First-principles data

HSE06 gives a F–Si defect pair (F_C–Si_C) in 4H-silicon carbide (P63mc, No. 186) (4H polytype, charge 0, spin 1/2, on the quasi-cubic site of C and the quasi-cubic site of C, about C1 symmetry, nucleus: C with 4 Si at 1.86 to 1.91 Å, 4.98 Å from the atom with the most spin) a principal ¹³C hyperfine coupling constant of smallest magnitude of 26.8 MHz, a middle principal component of the carbon-13 HFC tensor (ordered by magnitude) of 26.9 MHz, a largest-magnitude principal value of the ¹³C hyperfine tensor of 41.1 MHz and a core-polarization contribution to the ¹³C isotropic hyperfine coupling constant of -4.90 MHz.

r2SCAN+rVV10 gives the reaction O-Zr(NMe2)3* + O3 → O-Zr(NMe2)2(NMeCH2-OOOH)* (oxidant's insertion; following O-H* + Zr(NMe2)4 → O-Zr(NMe2)3* + HNMe2; the grafted Zr is bonded to one O and one OH of the surface) on α-cristobalite SiO2(101) with 4.9 single silanols per nm² (1.63 nm² cell) (remark: other bonds change too; the starting surface has a lower form) a C-O bond length of the newly formed bond in the product of 1.48 Å and a H-O bond length of the newly formed bond in the product of 0.98 Å.

transition-state theory on ωB97M-V//r2SCAN+rVV10 gives the reaction H* + H* → H2(g) (recombinative desorption) at two bonded surface atoms (Ga-H and N-H) on otherwise bare GaN(10-10) surface under −1.5% biaxial strain (A = 1.28 nm² per surface cell) (remark: r2SCAN+rVV10 missed its lab check on barriers) a lg(k/s⁻¹) at 700 °C of -0.1, a lg(k/s⁻¹) at 900 °C of 2.2 and a lg(k/s⁻¹) at 1100 °C of 3.9.

DD-PBE0 on HSE06 geometries predicts that a Sn-for-Y substitution (Sn_Y) in cubic yttrium oxide (Ia-3, No. 206) (charge -2, spin 1/2, on the Y site with 6 O at a mean 2.28 Å, about C3 symmetry, nucleus: O with 3 Y at 2.16 to 2.26 Å, 2.84 Å from the atom with the most spin, mean of 3 alike) (remark: this charge is never the stable one) has an isotropic part of the ¹⁷O hyperfine tensor of -25.5 MHz, an A_dip(¹⁷O) (A∥ = A_iso + 2A_dip) of -4.18 MHz, a ¹⁷O quadrupolar coupling constant C_Q of -1.50 MHz and an integrated spin magnetization in the atom's Voronoi volume of 0.042 electrons.